TiCrC2 (P63/mmc), (10-10) surface by the study of adsorption in HSE06+D4 (starting from r²SCAN's structures) => adsorption energy of O by HSE06+D4 -0.699 eV
IrNTi3 (Cmcm, no. 63) by r2SCAN meta-GGA => lowest plasma frequency of any direction 2.02 eV, highest plasma frequency of any direction 3.14 eV, plasma frequency along a 2.81 eV, plasma frequency along b 2.02 eV, plasma frequency along c 3.14 eV, root-mean-square Fermi velocity 3.29 10⁵ m/s